Computed values

## RhPt₁₂Sb₃ in P4/mmm
r²SCAN results
abs(m_spin) on Rh (SOC): 0.42 Bohr magnetons
total spin moment (SOC included): 0.68 μB per formula unit